[r2SCAN on r2SCAN+rVV10 geometries] α-cristobalite SiO2(101) slab with single (Q3) silanols at a coverage of 4.9 nm⁻², C atom (in C7H12NZr; bonded to 3 H and N; one of 2 alike) of the adsorbed product of the step O-Zr(C5H5)(NMe2)2* → O-ZrH(C5H5)(NMe2)* + MeN=CH2 (earlier: ZrCp(NMe2)3 binds at O-H and loses NMe2 as HNMe2), areal coverage of 0.61 per square nanometer (remark: the product may have lower forms): Bader effective charge of carbon in the ground state = 0.36 e, final-state Bader charge of C, including the core-hole charge = -0.79 e, increase in the adsorbate's Bader electron population with the core hole (an overestimate of the charge transfer) = 0.09, range of initial-state C 1s core-level shifts among like atoms (max − min) = 0.24 eV
[r2SCAN on r2SCAN+rVV10 geometries] bare monoclinic HfO2(-111), C atom (in C2H6N; bonded to 3 H and N; C-N 1.47 Å) of the adsorbed product of the step SiMe3(NMe2) → SiMe3* + NMe2*, coverage 0.76 per nm² (remark: the product may have lower forms): Bader effective charge of carbon in the ground state = 0.28 e, final-state Bader charge of C, including the core-hole charge = -0.78 e, increase in the adsorbate's Bader electron population with the core hole (an overestimate of the charge transfer) = 0.20
[r2SCAN (VASP)] silicon carbide (space group P6_3mc), substitutional C on the Si site at the (3,1) single Shockley stacking fault on the (0001) plane, 4H polytype, Zhdanov notation read towards the Si face, charge state 0: carbon Bader net charge at the nearest site to the fault plane = 0.1 e, shortest carbon–carbon interatomic distance for the site closest to the fault = 1.681 Å, C off-site displacement (site nearest the fault plane) = 0.00 Å, Q_Bader(C), far from the fault = 0.1 e, shortest carbon–carbon interatomic distance well away from the fault = 1.676 Å, distance of the C atom from its ideal site in the bulk-like region far from the fault = 0.01 Å
[r2SCAN on r2SCAN+rVV10 geometries] Ru(0001)-(2×2) with 0.25 ML of O in hcp sites, C atom (bonded to 3 H and C; C-C 1.52 Å) of intact adsorbed SiMe3(NEt2), areal coverage of 0.99 per square nanometer: Bader effective charge of carbon in the ground state = 0.01 e
[r2SCAN on r2SCAN+rVV10 geometries] bare TiN(100) surface, C atom (bonded to 3 H and S) of intact adsorbed MeSH, areal coverage of 0.86 per square nanometer: Bader effective charge of carbon in the ground state = -0.20 e, final-state Bader charge of C, including the core-hole charge = -1.15 e, increase in the adsorbate's Bader electron population with the core hole (an overestimate of the charge transfer) = 0.83
[r2SCAN meta-GGA] HfZrO4 (space group Pc), C on O's site next to interstitial H, polar orthorhombic phase, Hf and Zr in alternate (001) planes, charge +3, on the O site with 2 Zr at 2.04 to 2.16 Å and 1 Hf at 2.13 Å, atom: C with 1 H at 1.09 Å, 2 O at 1.45 to 1.46 Å, 1 Hf at 2.22 Å and 2 Zr at 2.54 to 2.65 Å, part of the defect: ground-state partial charge on carbon from Bader analysis = 0.42 e
[r2SCAN on r2SCAN+rVV10 geometries] Mo(110), with half a layer of O in threefold hollows (2×1), C atom (bonded to O and 2 C; one of 2 alike) of intact adsorbed acetylacetone (enol), coverage 0.89 per nm² (remark: at best metastable, as a reacted form is lower): Bader effective charge of carbon in the ground state = 0.63 e, final-state Bader charge of C, including the core-hole charge = -0.49 e, increase in the adsorbate's Bader electron population with the core hole (an overestimate of the charge transfer) = 1.08
[r2SCAN on r2SCAN+rVV10 geometries] bare RuAl(110) surface, C atom (bonded to 3 H and Al) of intact adsorbed AlMeCl2, areal coverage of 1.00 per square nanometer (remark: at best metastable, as a reacted form is lower): Bader effective charge of carbon in the ground state = -0.71 e, final-state Bader charge of C, including the core-hole charge = -1.38 e, increase in the adsorbate's Bader electron population with the core hole (an overestimate of the charge transfer) = 0.58
[r2SCAN on r2SCAN+rVV10 geometries] bare (110)-oriented tungsten surface, C atom (in C6H15NSi; bonded to 3 H and C; one of 3 alike) of reacted SiH3(NiPr2) (split into C6H16NSi (on W) and H (on W)), areal coverage of 0.88 per square nanometer (remark: other products may be lower): Bader effective charge of carbon in the ground state = 0.02 e, range of initial-state C 1s core-level shifts among like atoms (max − min) = 0.35 eV
[r2SCAN on r2SCAN+rVV10 geometries] bare Si(100), with buckled dimers (p(2×2)), C atom (bonded to H and 2 C; one of 3 alike) of intact adsorbed aniline, coverage 0.85 per nm² (remark: less sure, as electrons probably drifted into a level that the hole pulls down): final-state Bader charge of C, including the core-hole charge = -1.22 e, increase in the adsorbate's Bader electron population with the core hole (an overestimate of the charge transfer) = 0.34
[r2SCAN on r2SCAN+rVV10 geometries] hydroxylated α-Al2O3(0001), with 15.3 bridging OH per nm², C atom (in C3H8AlO2; bonded to H, O and 2 C) of the adsorbed product of the step O-AlMe(OiPr)* + H2O → O-Al(OH)(OiPr)* + CH4 (earlier: AlMe2(OiPr) monomer binds at O-H and loses Me as CH4), coverage 0.73 per nm² (remark: the product may have lower forms): Bader effective charge of carbon in the ground state = 0.65 e, final-state Bader charge of C, including the core-hole charge = -0.50 e, increase in the adsorbate's Bader electron population with the core hole (an overestimate of the charge transfer) = 0.09
[r2SCAN on r2SCAN+rVV10 geometries] hydroxylated monoclinic ZrO2(-111) surface (4.5 bridging OH/nm²), C atom (in C7H11HfN; bonded to 3 H and N; one of 2 alike) of the adsorbed product of the step O-H* + O-Hf(C5H5)(NMe2)2* → (O)2Hf(C5H5)(NMe2)* + HNMe2 (earlier: HfCp(NMe2)3 binds at O-H and loses NMe2 as HNMe2), areal coverage of 0.75 per square nanometer (remark: the product may have lower forms): Bader effective charge of carbon in the ground state = 0.34 e, final-state Bader charge of C, including the core-hole charge = -0.78 e, increase in the adsorbate's Bader electron population with the core hole (an overestimate of the charge transfer) = 0.16, range of initial-state C 1s core-level shifts among like atoms (max − min) = 0.19 eV